DFT results

bare cubic TaN(100), distorted, surface Ta atom (bonded to 5 N, and to Ga of the adsorbate; 0.7 Å below the adsorbate-free surface's top heavy atom) beside reacted GaCl3 (split into Cl2Ga (on Ta) and Cl (on Ta)), coverage 0.65 per nm² by r2SCAN ΔSCF on r2SCAN+rVV10 geometries (remark: its lab check passed, but had no case like this; the thin slab distorts; the surface is metastable, as it has a lower form; the slab is probably too thin, so it may be 0.4 eV off; its calibration, in a metal, may not carry over; other products may be lower) => Ta 4f7/2 BE (vs. EF, one-point calibration to experiment) 23.68 eV
bare Ta(110) surface, surface Ta atom (bonded to 10 Ta, and to 2 Cl of the adsorbate; 0.1 Å above the adsorbate-free surface's top heavy atom) beside the adsorbed product of the step HfCl4 → HfCl3* + Cl*, coverage 0.81 per nm² by RPBE ΔSCF on r2SCAN+rVV10 geometries (remark: its lab check passed, but had no case like this; the product may have lower forms) => Ta 4f7/2 BE (vs. EF, one-point calibration to experiment) 22.26 eV, Ta 4f7/2 binding energy shift relative to the substrate peak 0.69 eV